| Compound | Space group | Method | Magnetic moment [Bohr magnetons per atom] |
|---|---|---|---|
| Ni3S2 | Cmcm, No. 63 | r2SCAN | 0.00 |
| LaMnSbO | P4/nmm | r²SCAN+U | 0.00 |